DFT results

reaction Ru(PhEt)(chd)* → Ru(chd)* + PhEt* on Ru(10-15) precovered with 5.9 NH per nm², 1.69 nm² cell, PhEt: ethylbenzene, chd: 1,3-cyclohexadiene by r2SCAN+rVV10//rev-vdW-DF2 (remark: the same calculation in rev-vdW-DF2 missed its lab check on clean surfaces' barriers; a bond is so stretched that an adsorbate may be little more than its pieces; the layer rearranges into a higher form than its reference, and a lower one may exist; an adsorbate's ring lies on the surface, and has nearly left its metal; it may split as it lands; the search may have missed a lower arrangement of the layer) → E_a from the adsorbed reactant 0.46 eV